{"formula": "Pd", "sg": "Fm-3m, no. 225", "experiment": "shear modulus 43.6 GPa (fcc, 298 K, annealed), Young's modulus 124 GPa (in tension), C11 234.1 GPa, C12 176.1 GPa (0 K, adiabatic)", "xc": "PBE", "DOS near EF (about ±0.2 eV) [states/eV per atom]": 2.234, "average electron speed at the Fermi level [10⁵ m/s]": 2.743, "G_Hill [GPa]": 42.79, "Hill-averaged Young's modulus [GPa]": 118.3, "C11 [GPa]": 199.9, "C12 [GPa]": 152.3}
{"formula": "PdRuZn2", "sg": "Pmm2, no. 25", "case": "(010) plane strained biaxially by -0.5%", "xc": "LDA", "DOS near EF (about ±0.2 eV) [states/eV per atom]": 0.691, "average electron speed at the Fermi level [10⁵ m/s]": 3.783, "strain energy [meV per atom]": 0.651, "mean biaxial stress (tension positive) [GPa]": -1.470}
{"formula": "Te8WZr", "sg": "P422, no. 89", "xc": "SCAN", "DOS near EF (about ±0.2 eV) [states/eV per atom]": 0.260}
{"formula": "CGe2PbSi2", "sg": "Cm, no. 8", "case": "in the SnSi2CGe2 lattice", "xc": "PBE", "remark": "doubtful", "DOS near EF (about ±0.2 eV) [states/eV per atom]": 0.282}
{"formula": "BaCaNb2O6", "sg": "P4/mmm, no. 123", "case": "(001) plane strained biaxially by -3%", "xc": "PBE", "DOS near EF (about ±0.2 eV) [states/eV per atom]": 0.243}
{"formula": "fluorite-type PtSn2", "sg": "Fm-3m, no. 225", "xc": "PBE", "DOS near EF (about ±0.2 eV) [states/eV per atom]": 0.333, "average electron speed at the Fermi level [10⁵ m/s]": 9.108}
{"formula": "GaGe2SbTe5", "sg": "P3m1, no. 156", "case": "(0001) plane strained biaxially by -1.6%", "xc": "rev-vdW-DF2", "DOS near EF (about ±0.2 eV) [states/eV per atom]": 0.335, "strain energy [meV per atom]": 3.339, "mean biaxial stress (tension positive) [GPa]": -1.175}
{"formula": "AlPt6Zn", "sg": "P4/mmm, no. 123", "case": "in the Pt6ZnSn lattice", "xc": "WC", "DOS near EF (about ±0.2 eV) [states/eV per atom]": 0.828}
{"formula": "MnZn", "sg": "Pm-3m, no. 221", "case": "in the AgZn lattice", "experiment": "unstrained Mn0.50Zn0.50 (alloy, β1, CsCl type, Pm-3m): ordered moment 3.4 μB (for Mn, canted, total Mn moment, neutron diffraction)", "xc": "revPBE", "DOS near EF (about ±0.2 eV) [states/eV per atom]": 0.675, "average electron speed at the Fermi level [10⁵ m/s]": 4.717, "DOS spin polarization near EF [%]": -50.25, "largest single-site spin moment (m_max) [Bohr magnetons]": 3.834}
{"formula": "AlGaNSb", "sg": "P3m1, no. 156", "xc": "PBE", "DOS near EF (about ±0.2 eV) [states/eV per atom]": 0.367, "average electron speed at the Fermi level [10⁵ m/s]": 6.079}
{"formula": "Re2SSeTe2", "sg": "P3m1", "xc": "rev-vdW-DF2", "DOS near EF (about ±0.2 eV) [states/eV per atom]": 0.748}
{"formula": "1T-TaTe2", "sg": "P-3m1, no. 164", "xc": "PBE+D3(BJ)", "DOS near EF (about ±0.2 eV) [states/eV per atom]": 0.581, "average electron speed at the Fermi level [10⁵ m/s]": 5.455, "total energy with respect to the C2/m structure [meV per atom]": 52.06}
{"formula": "ordered Zr0.5Ti0.5H", "sg": "Pmmm, no. 47", "case": "under biaxial strain of +2% in the (010) plane, other dimensions fixed", "xc": "LAK", "DOS near EF (about ±0.2 eV) [states/eV per atom]": 0.462, "average electron speed at the Fermi level [10⁵ m/s]": 3.196}
{"formula": "ordered Sn0.25Ge0.75", "sg": "P3m1, no. 156", "case": "shear strain of +3% between the [1-100] and [0001] directions", "xc": "r2SCAN", "DOS near EF (about ±0.2 eV) [states/eV per atom]": 0.051}
{"formula": "PdS2", "sg": "P-3m1, no. 164", "xc": "PBE", "DOS near EF (about ±0.2 eV) [states/eV per atom]": 0.311}
{"formula": "BiTaS4", "sg": "P-6m2", "xc": "LDA", "DOS near EF (about ±0.2 eV) [states/eV per atom]": 0.747}
{"formula": "Ag3AlCo2", "sg": "P2/m, no. 10", "xc": "PBEsol", "DOS near EF (about ±0.2 eV) [states/eV per atom]": 1.042, "DOS spin polarization near EF [%]": -62.98, "largest single-site spin moment (m_max) [Bohr magnetons]": 1.033}
{"formula": "CdGeP2", "sg": "R3m, no. 160", "xc": "optB86b-vdW", "DOS near EF (about ±0.2 eV) [states/eV per atom]": 0.258, "average electron speed at the Fermi level [10⁵ m/s]": 3.503}
{"formula": "BiGaSnTe4", "sg": "R3m, no. 160", "xc": "PBEsol", "DOS near EF (about ±0.2 eV) [states/eV per atom]": 0.368}
{"formula": "CuInOTe", "sg": "Pmm2, no. 25", "case": "at a pressure of 1 GPa", "xc": "RPBE+D3", "DOS near EF (about ±0.2 eV) [states/eV per atom]": 0.306, "average electron speed at the Fermi level [10⁵ m/s]": 4.005}
{"formula": "Ga2Pd2Sm", "sg": "I4/mmm, no. 139", "case": "-2.4% strain applied along the [100] axis", "xc": "r2SCAN", "remark": "doubtful: the cells may be in different spin or electronic states, so their differences needn't come from the stated change", "DOS near EF (about ±0.2 eV) [states/eV per atom]": 1.059, "DOS spin polarization near EF [%]": 49.04, "largest single-site spin moment (m_max) [Bohr magnetons]": 5.361}
{"formula": "SiWO5", "sg": "Amm2", "xc": "PBEsol", "DOS near EF (about ±0.2 eV) [states/eV per atom]": 0.146}
{"formula": "NNi4", "sg": "Pm-3m, no. 221", "case": "(110) plane strained biaxially by +0.5%", "xc": "r2SCAN", "DOS near EF (about ±0.2 eV) [states/eV per atom]": 1.376, "DOS spin polarization near EF [%]": -71.03, "largest single-site spin moment (m_max) [Bohr magnetons]": 0.817}
{"formula": "B2 NiSi", "sg": "Pm-3m, no. 221", "xc": "RPBE", "DOS near EF (about ±0.2 eV) [states/eV per atom]": 0.315, "average electron speed at the Fermi level [10⁵ m/s]": 6.853}
{"formula": "PSc", "sg": "P63/mmc, no. 194", "xc": "rSCAN", "DOS near EF (about ±0.2 eV) [states/eV per atom]": 0.123}
{"formula": "ordered Sn1.5Ge0.5C", "sg": "Imm2, no. 44", "xc": "PBEsol", "DOS near EF (about ±0.2 eV) [states/eV per atom]": 0.102}
{"formula": "Se4SnTi", "case": "2D sheet", "xc": "PBEsol", "DOS near EF (about ±0.2 eV) [states/eV per atom]": 0.224}
{"formula": "CrPtSe4", "sg": "P2/m", "xc": "LDA", "DOS near EF (about ±0.2 eV) [states/eV per atom]": 0.451, "DOS spin polarization near EF [%]": 36.98, "largest single-site spin moment (m_max) [Bohr magnetons]": 2.500}
{"formula": "L10 FeNi", "sg": "P4/mmm, no. 123", "experiment": "Fe0.5Ni0.5 (alloy, Fm-3m): ordered moment 2.54 μB (single crystal, for Fe, 300 K, disordered, neutron scattering)", "xc": "PBEsol", "DOS near EF (about ±0.2 eV) [states/eV per atom]": 0.640, "average electron speed at the Fermi level [10⁵ m/s]": 4.585, "DOS spin polarization near EF [%]": -30.36, "largest single-site spin moment (m_max) [Bohr magnetons]": 2.533, "energy per atom referenced to the CuPt-type structure [meV per atom]": -69.30}
{"formula": "Nb3SbSnZr3", "sg": "R3, no. 146", "case": "shear strain of +3.38% between the [1-100] and [0001] directions", "xc": "LDA", "DOS near EF (about ±0.2 eV) [states/eV per atom]": 1.329}
{"formula": "C4Mo3Ta", "sg": "Pm-3m, no. 221", "xc": "r2SCAN", "DOS near EF (about ±0.2 eV) [states/eV per atom]": 0.517, "G_Hill [GPa]": 183.8, "Hill-averaged Young's modulus [GPa]": 468.4, "C11 [GPa]": 684.6, "C12 [GPa]": 177.2, "C44 [GPa]": 147.8}
{"formula": "CHfNTi", "sg": "P4/mmm, no. 123", "case": "(001) plane strained biaxially by +0.75%", "xc": "WC", "DOS near EF (about ±0.2 eV) [states/eV per atom]": 0.288, "average electron speed at the Fermi level [10⁵ m/s]": 6.799, "strain energy [meV per atom]": 2.314, "mean biaxial stress (tension positive) [GPa]": 4.956}